Ca₂Ru₃CoGe₄ in P-4m2 by DFT (LDA) => D(E) averaged from about 0.4 eV below to about 0.4 eV above EF 0.579 states/eV per atom
Ca₂Ni₃O₈ in C2/m by r²SCAN+rVV10 => average volume per atom 10.9 Å³ per atom